r²SCANh run on Al4Si3O12 (Cmcm, #63) finished: cell volume per atom = 9.1 Å³/atom